Simulation summary

Ba3HoRu2O9 (space group P63/mmc) was studied in r2SCAN, where its one-dimensional rms displacement of Ba atoms at 0 K equals 0.038 angstrom, its one-dimensional rms displacement of Ho atoms at 0 K equals 0.028 angstrom, its one-dimensional rms displacement of Ru atoms at 0 K equals 0.030 angstrom and its one-dimensional rms displacement of O atoms at 0 K equals 0.061 angstrom.